aluminum diffusion along the (11-22)[1-100] symmetric tilt grain boundary in hexagonal close-packed ruthenium / GGA-PBEsol (remark: the same calculation in r2SCAN missed its lab check) / substitutional aluminum energy relative to the most stable aluminum state there: 0.00 eV / relative energy of the substitutional Al–vacancy pair on Ru sites, referenced to the most stable Al state there: 2.31 eV
α-cristobalite SiO2(101) with a single-silanol density of 4.9 nm⁻², reaction O-La(iPrCp)2* + H2O + H2O → O-La(iPrCp)(OH)* + iPrCpH + H2O (co-reactant's ligand exchange; following O-H* + La(iPrCp)3 → O-La(iPrCp)2* + iPrCpH; the grafted La is bonded to two O and two OH of the surface), 1.63 nm² cell / transition-state theory on HSE06-D3(BJ)//r²SCAN+rVV10 (remark: r2SCAN+rVV10 missed its lab check on barriers; a higher saddle may lie on the way; the products lie above the transition state) / log10(k/s⁻¹) from the adsorbed state at 100 °C: -5.5 / log10(k/s⁻¹) from the adsorbed state at 200 °C: -1.6 / log10(k/s⁻¹) from the adsorbed state at 300 °C: 1.0 / log10(k/s⁻¹) from the adsorbed state at 400 °C: 2.8
bare (10-10) β-Si3N4, Ru atom (bonded to 10 C, and to Si of the surface) of intact adsorbed RuCp2, coverage 0.76 per nm² / HSE06 ΔSCF on r²SCAN+rVV10 geometries (remark: not checked against measurements; less sure, as electrons probably drifted into a level that the hole pulls down; less sure for a transition metal in a compound) / core-level Ru 3d5/2 binding-energy shift (relative to Ru bonded to 10 C in gaseous RuCp2): 2.22 eV
the transition state of the gas-phase abstraction GeH4 + CF3 → GeH3 + CHF3, doublet path / ωB97X-D3(BJ) / Ge···H separation in the bond undergoing cleavage: 1.62 Å / Ge-H Mayer bond order (breaking bond): 0.74 / incipient C–H bond distance: 1.68 Å / Mayer bond order of the developing carbon–hydrogen bond: 0.23
Mo(110) (clean), band of the antisymmetric Mo-C stretch of CH2 bonded to three Mo (one mode per cell) at the reacting site after the step Me* → CH2* + H* (earlier: Me is adsorbed alone), 1.1 nm² cell / rev-vdW-DF2 (remark: not checked against measurements; the product may have lower forms) / out-of-plane IR intensity per cell: 0.1 km/mol
gas-phase reaction between MoOCl4 and HF yielding the addition product Mo(OH)Cl4F / ωB97M-V//ωB97X-D3(BJ) (remark: not checked against measurements) / enthalpy barrier at 298 K with respect to the free reactants on the singlet potential energy surface: 110.8 kJ mol⁻¹
gaseous Hf(NH3), name: amminehafnium / binary-encounter-Bethe (BEB) theory on G0W0 levels//ωB97X-D3(BJ) (remark: not checked against measurements) / electron-impact ionization rate constant (Maxwellian EEDF, T_e = 2 eV): 7.5e-15 m³/s / electron-impact ionization rate constant (Maxwellian EEDF, T_e = 3 eV): 2.4e-14 m³/s / electron-impact ionization rate constant (Maxwellian EEDF, T_e = 5 eV): 7e-14 m³/s / electron-impact ionization rate constant (Maxwellian EEDF, T_e = 10 eV): 1.8e-13 m³/s
wurtzite AlN (P63mc, #186), Hf_{Al}–Zr_{Al} complex, charge +1, spin 1/2, about C1 symmetry, nucleus: Al with 4 N at 1.88 to 1.90 Å, 5.43 Å from the atom with the most spin, mean of 2 alike / HSE (remark: the isotropic part lacks core polarization) / smallest-magnitude principal value of the ²⁷Al hyperfine tensor: 12.1 MHz / principal ²⁷Al hyperfine coupling of second-largest magnitude: 12.4 MHz / largest-magnitude principal value of the ²⁷Al hyperfine tensor: 14.4 MHz
monoclinic (P21/c) ZrO2 with Ge on 6.25% of the cation sites and Sn on 6.25% of the cation sites, stress-free, one quasi-random Zr28Ge2Sn2O64 cell / GGA-PBEsol (remark: not checked against measurements) / calculated band gap (counting any defect levels): 3.40 eV
Ca and Hf co-doped wurtzite AlN (8.33% and 8.33% of cation sites, respectively), (0001) film at +2% biaxial strain, one quasi-random Al40Ca4Hf4N48 cell, uniform polarization reversal through the layered hexagonal structure / r²SCAN+rVV10 (remark: not checked against measurements) / ΔE_sw (switching barrier): 236.2 meV per formula unit / energy difference between the reversed and initial states at fixed dopant positions: 12.3 meV per formula unit / spontaneous polarization P_s (half the switched charge along c): 111.6 μC/cm²
elementary step CH3Cl* → CH3* + Cl* on D0₂₃-type ZrAl3(110) with Al termination / rev-vdW-DF2 (remark: not checked against measurements) / reaction energy E_rxn, non-interacting separate adsorbates: -2.03 eV
Al(CH3)3Cl* → Al(CH3)3* + Cl*, Al/Cu-terminated η2-CuAl(001), axes b < c < a / rev-vdW-DF2 (remark: this method puts whole depositions too far uphill) / reaction energy E_rxn, non-interacting separate adsorbates: -0.26 eV
bond scission of adsorbed CH2 that gives CH* and H* on rhodium (100) / RPBE//rev-vdW-DF2 (remark: not checked against measurements) / reaction energy E_rxn, non-interacting separate adsorbates: -0.74 eV
perovskite SrZrO3 with 1 Mg and 1 W both substituting for Zr per 8 formula units, lowest arrangement found, stress-free, space group P-1, pseudocubic axes a ≤ b ≤ c, single domain at 0 K and fixed strain / LDA (remark: the same calculation in r2SCAN+rVV10 missed its lab check) / lowest principal static dielectric constant: 32.3 / intermediate principal component of the diagonalized static dielectric tensor: 36.6 / largest principal static dielectric constant: 45.8
Si-rich hydrogenated amorphous silicon nitride (a-SiN:H, 13 at.% H, Si52N56H16 supercell), reaction Si-H + HBr → Si-Br + H2 of one molecule with one Si-H bond, at one 1.5 Å bond picked for a low transition state and for a low product, with the attacked Si bonded to 1 H, 2 N and 1 Si, and the leaving H to 1 Si, before the molecule comes / r²SCAN+rVV10 (remark: the glass is a bond-switching model) / net Bader charge of the silicon atom under attack: 2.15 e / net Bader charge on the departing H: -0.66 e
H-terminated Si(100)-(2×1) (one H per dimer atom), Ni atom (in C8H18N2Ni; bonded to H and 2 N, and to 2 Si of the surface) of the adsorbed product of the step Si-H* + Ni(iPr-amd)2 → Si-Ni(iPr-amd)* + HiPr-amd (iPr-amd = N,N'-diisopropylacetamidinato), coverage 0.85 per nm² / HSE06 ΔSCF on r²SCAN+rVV10 geometries (remark: its lab check passed, but had no case like this; its calibration, in a metal, may not carry over; the product may have lower forms; less sure for a transition metal in a compound) / Ni 2p3/2 BE (vs. E_vac of the adsorbate-free surface, one-point calibration to experiment): 858.30 eV
missing O atom near the interface of a HfO2 film on GaN(0001), 3.5 Å into the amorphous HfO2 from interface 2, the N face, (000-1), of GaN against HfO2, at a site bonded to 4 Hf / HSE (remark: one site in one model; one charge is only metastable; the glass itself may hold the carrier; includes a wider rearrangement of the stack; a nearby site is lower; a lower state of another sort isn't counted; not converged with the cell's size; a lower structure may be missing; this method missed its lab check) / ε(+2/0) − E_VBM, GaN: 4.05 eV / trap level (+2/0) below E_C of GaN: -0.84 eV / (+2/0) charge transition level above the VBM of amorphous HfO2: 4.91 eV / trap level (+2/0) below E_C of a-HfO2: 0.65 eV
reaction 2 Co(iPr-amd)2(g) + SiCl4(g) → Co2Si(s) + 4 CH3CH(CH3)NC(CH3)NC(CH3)CH3(g) + 4 HCl(g), iPr-amd: N,N'-diisopropylacetamidinate / ωB97M-V with measured sublimation enthalpies and rev-vdW-DF2's formation energy of the solid (remark: this method missed its lab check) / reaction enthalpy at 298 K: 3.60 eV
amorphous indium gallium zinc oxide with an atomic ratio of In:Ga:Zn = 3:2:1, O atom (neighbours Ga at 1.82 Å (which has 4 O), Zn at 1.95 Å (4 O), In at 2.10 Å (6 O); 3.83 Å from the defect) at an O vacancy holding one H (charge -1; as H on metal; the missing O was bonded to 1 In and 2 Ga; nearest metals Ga at 1.8 Å, In at 2.4 Å, Ga at 2.8 Å, In at 3.4 Å and Ga at 3.5 Å) / HSE06 ΔSCF on r²SCAN geometries (remark: not checked against measurements; a learned potential made the glass; it may ionize in a larger cell; metals trap two of the electrons, and in HSE06 such forms are almost never as stable as charge +1; without the cell's charged background, about 0.2 eV higher per unit of positive charge) / O 1s core-level binding energy shift relative to the O average in the defect-free film: 0.06 eV
gadolinium-doped HfO2 in the polar Pca2_1 phase, Gd on 12.5% of cation sites with compensating V_O on 3.12% of O sites, (001) film at -2% biaxial strain, one quasi-random Hf28Gd4O62 cell, uniform polarization reversal through the tetragonal structure / r²SCAN+rVV10 (remark: this method missed its lab check; real films switch at far lower fields) / E_c (intrinsic, max. path slope, forward): 9.2 MV/cm / intrinsic coercive field from the maximum slope of the switching path, backward: 2.8 MV/cm
polar Pca2₁ HfO2 with cation-site fractions of 3.12% Ba and 6.25% Nb, stress-free, one quasi-random Hf29Nb2BaO64 cell, uniform polarization reversal with the polar and spacer layers swapping roles / r²SCAN+rVV10 (remark: not checked against measurements) / energy difference between the reversed and initial states at fixed dopant positions: -1.1 meV per formula unit / spontaneous polarization P_s (half the switched charge along c): 54.1 μC/cm²
R3m InGaZnO4 with 11.1% of the Ga atoms replaced by As (1.4×10²¹ cm⁻³), crystal with Ga and Zn in separate layers, periodic array of neutral dopants, at the undoped r2SCAN lattice, site symmetry m, no spin-orbit coupling / LAK on r²SCAN geometries (remark: not checked against measurements; another form is close in energy, and other methods may prefer it) / v_doped/v_undoped (conduction band velocity, supercell folding corrected, at the filling level for one electron per dopant): 0.91 / spectral weight of the unfolded conduction band at the hypothetical E_F for n = N_dopant: 81 % / As character of the conduction band at the Fermi level corresponding to one electron per dopant: 3.1 % / replaced-atom character of the undoped conduction band at the energy corresponding to a filling of one electron per dopant: 1.9 %
an extra Ag atom in hydrogenated amorphous silicon carbonitride (SiCN:H) with 39% H, Fermi level at mid-gap / PBEsol on r²SCAN geometries (remark: not checked against measurements; the glass is a bond-switching model; no lower charge was tried) / lowest-energy charge state: -1 e
the aqueous oxidation of the In-Sb bond of In(OH)2(H2O)-SbH2 (a cluster model of InSb) by H2O2, 3 further explicit waters, etchant at 1 mol/L, multistep oxidation / r²SCAN-D4/SMD//B3LYP-D4 (remark: this method missed its lab check; the metal has fewer neighbors than in many solids, so may react far more easily than its film; the metal may hold too few waters; ωB97M-V's barriers on metals are below measured ones) / log10 of the reaction rate per bond in 1/s from the Eyring equation at 25 °C with 1 M etchant: 2.4